compound  symmetry  system  method  remark  result
YSc2Al3N6  C2/m, monoclinic  -  PET-OMAD-S (machine-learned potential)  without LO-TO splitting  highest zone-center phonon frequency 696 cm-1
Pb3Sn2S2Se3  R3m, rhombohedral  +1.5% biaxial strain in the (001) plane  DFT-PBEsol  -  volume 26.8 Å³/atom
Hf2TiS6  P-3m1  -  DFT-r2SCAN  -  mean electron effective mass 0.80 m_e
PbGe2C3  P3m1  -  WC  -  theoretical band gap 0.69 eV